Computed values

At the r2SCAN level, rhombohedral Sc$_4$Ir$_2$PdZn (R$\bar{3}$m, #166) shows a reflectivity (450 nm) of 33 %, a reflectivity (550 nm) of 40 %, a reflectivity (633 nm) of 49 % and a reflectivity (650 nm) of 50 %.
At the r2SCAN level, SrNi6P2 (Cmmm) shows a Bader partial charge averaged over Sr sites of 1.44 e, a Bader partial charge averaged over Ni sites of 0.01 e and a Bader partial charge averaged over P sites of -0.75 e.
According to r2SCAN, tetragonal HfRh$_4$Zn$_2$Ge (P4/mmm, #123) has a free-carrier plasma energy without interband screening of 3.31 eV, a lowest principal unscreened plasma frequency of 3.09 eV, a lowest plasmon energy ħω_pl of 17.58 eV, an α$_s$ (opaque sample) of 48 %, a T$_{vis}$ of a 10 nm film of 19 % and a bandwidth of hyperbolic dispersion of 0.00 eV.
At the r2SCAN level, monoclinic Ca$_8$IrIn$_2$ (C2/m, #12) shows an electronic DOS at the Fermi energy of 0.86 per eV per atom.
According to r2SCAN, orthorhombic BaCu$_5$Ga$_7$ (Imm2, #44) has a Bader volume averaged over Ba sites of 22.7 Å^3, a Bader volume averaged over Cu sites of 13.9 Å^3 and a Bader volume averaged over Ga sites of 16.4 Å^3.
At the r2SCAN+rVV10 level, monoclinic C$_6$H$_{13}$O$_3$P (P2$_1$/m, #11) shows an energy offset between the first and second valence bands of 0.02 eV.
At the r2SCAN level, 119Sn Mössbauer spectroscopy of monoclinic Ba$_3$CrSn$_2$O$_9$ (C2/m, #12) shows a chemical isomer shift of tin relative to SnO$_2$ or CaSnO$_3$ of 0.07 mm/s, a quadrupole splitting ΔE$_Q$ of Sn of 0.19 mm/s, a main component V$_{zz}$ of the EFG tensor at Sn of -2.26 ×10²¹ V/m² and a (V$_{xx}$ − V$_{yy}$)/V$_{zz}$ at the Sn site of 0.13.
According to r2SCAN, tetragonal La$_5$GaAl$_2$ (I4/mcm, #140) (remark: metallic, and in good metals electrons carry most of the heat) has a Pugh's ductility index (B/G) of 1.97, a longitudinal wave velocity of 3.56 km/s, a transverse acoustic velocity of 1.96 km/s, an average sound velocity of 2.18 km/s, a Debye temperature θ$_D$ of 209 K and a minimum lattice thermal conductivity of 0.43 W/mK.
According to r2SCAN, tetragonal Ca$_2$MgZn$_4$Ge$_3$ (P$\bar{4}$m2, #115) has an electronic DOS at the Fermi energy of 0.20 per eV per atom.
According to r2SCAN, rhombohedral Mn$_3$Co$_3$Si$_2$ (R3m, #160) has a volume-normalised absorption cross-section of a small spherical particle in water over 400–700 nm of 9.5 μm²/μm³ and a volume-normalised absorption cross-section of a small spherical particle in water over 700–1350 nm of 4.4 μm²/μm³.
According to r2SCAN, aktashite (Cu$_6$Hg$_3$As$_4$S$_{12}$) has an electron band mass of 0.17 m0.
At the r2SCAN+U+rVV10 level, rhombohedral RbCo$_2$CrCl$_8$ (R$\bar{3}$, #148) shows a ΔE$_f$ of -1.3 eV atom⁻¹.
According to r2SCAN+U, triclinic V$_5$O$_{12}$ (P1, #1) has a mean atomic volume of 11 Å3/atom.
According to r2SCAN, orthorhombic Gd$_3$Tl$_5$ (Cmcm, #63) has a Bader partial charge averaged over Gd sites of 1.42 e and a Bader partial charge averaged over Tl sites of -0.85 e.
According to r2SCAN, cubic Sc$_4$Os$_7$Ge$_6$ (Im$\bar{3}$m, #229) has a wavelength of the reflectance dip of 510 nm and a reflectivity at the dip of 43 %.
At the r2SCAN level, monoclinic Fe$_2$VSe$_4$ (Cm, #8) shows a calculated band gap of 0.1 eV.
According to r2SCAN, rhombohedral Nb$_2$AuC (R$\bar{3}$m, #166) has a wavelength of the reflectance dip of 580 nm and a reflectivity at the dip of 46 %.
According to r2SCAN, monoclinic Cu$_2$HfTe$_2$S (C2/m, #12) has a Pugh's ductility index (B/G) of 1.99, a longitudinal wave velocity of 3.44 km/s, a transverse acoustic velocity of 1.89 km/s, an average sound velocity of 2.10 km/s, a Debye temperature θ$_D$ of 219 K and a minimum lattice thermal conductivity of 0.49 W/mK.
According to r2SCAN, cubic La$_5$Ru$_3$Ge$_2$ (I2$_1$3, #199) has a Ge NQCC (absolute value) of 6.48 MHz and a highest ν$_{NQR}$(Ge) of 1.08 MHz.
At the r2SCAN level, orthorhombic Ti$_3$AgZn$_4$ (Pmmm, #47) shows a Bader partial charge averaged over Ti sites of 1.10 e, a Bader partial charge averaged over Ag sites of -0.45 e and a Bader partial charge averaged over Zn sites of -0.71 e.
At the r2SCAN level, tetragonal TiVAu (P4/nmm, #129) (remark: metallic, and in good metals electrons carry most of the heat) shows a Pugh's ductility index (B/G) of 2.53, a longitudinal wave velocity of 4.46 km/s, a transverse acoustic velocity of 2.27 km/s, an average sound velocity of 2.54 km/s, a Debye temperature θ$_D$ of 299 K and a minimum lattice thermal conductivity of 0.78 W/mK.
According to r2SCAN, HfCu2Ag (Fm-3m) has a mean atomic volume of 15 Å3/atom.
According to r2SCAN, FeRhPt2 (P4/mmm) has a main component V$_{zz}$ of the EFG tensor at Fe of 1.95 ×10²¹ V/m², a (V$_{xx}$ − V$_{yy}$)/V$_{zz}$ at the Fe site of 0.00, a main component V$_{zz}$ of the EFG tensor at Rh of -3.47 ×10²¹ V/m² and a (V$_{xx}$ − V$_{yy}$)/V$_{zz}$ at the Rh site of 0.00.
At the HSE06 level, trigonal RbSc(SO$_4$)$_2$ (P$\bar{3}$m1, #164) shows a calculated band gap of 6.2 eV.
According to r2SCAN+rVV10, monoclinic CuPtSe$_4$ (C2/m, #12) has a calculated band gap of 0.0 eV.
According to r2SCAN, tetragonal HfV$_2$Mn$_3$ (P4/mmm, #123) has a N(E$_F$) with SOC of 0.58 per eV per atom and an E$_{coh}$ (SOC) of 4.32 eV atom⁻¹.
At the r2SCAN level, tetragonal RhIn$_6$ (P4/mmm, #123) shows a first-neighbor distance r(Rh–In) of 2.76 Å and a shortest In–In distance of 3.08 Å.
At the r2SCAN level, orthorhombic Sr$_2$Ag$_4$Zn$_5$ (Fmmm, #69) shows a Bader partial charge averaged over Sr sites of 1.38 e, a Bader partial charge averaged over Ag sites of -0.61 e and a Bader partial charge averaged over Zn sites of -0.07 e.
At the r2SCAN level, rhombohedral Ta$_5$Nb$_2$Co$_6$ (R$\bar{3}$m, #166) shows a bulk modulus B of 168 GPa.
At the r2SCAN+U+rVV10 level, TlYVCl6 (P-31c) shows an in-plane (ab) hole effective mass of 42 m0.
According to r2SCAN+rVV10 shifted to the HSE06 gap, monoclinic C$_{14}$H$_{11}$ClN$_2$O$_4$S (P2$_1$, #4) has a n$_∞$ of 1.80, an electronic part of the relative permittivity (ε$_{el}$) of 3.22, an index of refraction n for 589 nm light of 1.84, a birefringence in the long-wavelength limit of 0.209, a birefringence value (Δn) at λ = 589 nm of 0.236 and a reciprocal dispersive power of 23.
At the r2SCAN level, KH2C10O8S4 (P-1) (remark: metallic, and in good metals electrons carry most of the heat) shows a Pugh's ductility index (B/G) of 2.22, a longitudinal wave velocity of 3.48 km/s, a transverse acoustic velocity of 1.84 km/s, an average sound velocity of 2.06 km/s, a Debye temperature θ$_D$ of 256 K and a minimum lattice thermal conductivity of 0.69 W/mK.